PBEsol predicts that GeSi13 [R3, rhombohedral] has a mean electron mass of 0.26 electron masses.
LDA predicts that Zn2MgO3 [Cmc21, orthorhombic] (under biaxial strain of +3% in the (001) plane) has a mean electron mass of 0.23 electron masses.
PBEsol predicts that AlGa2Y2N5 [I-4m2, tetragonal] has a mean electron mass of 0.22 electron masses.
GLLB-SC predicts that Zn2MgSe3 [Imm2, orthorhombic] (uniaxial strain ∥ [001]: +1.5%) has a mean electron mass of 0.16 electron masses.
PBEsol predicts that GaIn2P3 [Imm2, orthorhombic] has a mean electron mass of 0.07 electron masses.
PBE gives ZrCe2O6 [Immm, orthorhombic] (under biaxial strain of +1% in the (100) plane) (remark: doubtful) a mean electron mass of 5.19 electron masses.
PBEsol gives Hf3Si3N8 [R3, rhombohedral] (+2.25% shear deformation between [0001] and [1-100]) a mean electron mass of 1.00 electron masses.
PBE gives ScMg4RbAs4 [P2/m, monoclinic] (under biaxial strain of +1% in the (001) plane) a mean electron mass of 0.40 electron masses.
r²SCAN gives NaZnCO3F [P-6m2] (at 2 GPa) a mean electron mass of 0.45 electron masses.
PBE+D3(BJ) predicts that SnF4 [I4/mmm, tetragonal] (pressure: 2 GPa) has a mean electron mass of 0.58 electron masses.
PBEsol predicts that AuLiNa6S4 [C2/m, monoclinic] has a mean electron mass of 0.42 electron masses.
PBEsol predicts that YScGaN3 [P3m1] (on the lattice of YScInN3) has a mean electron mass of 0.41 electron masses.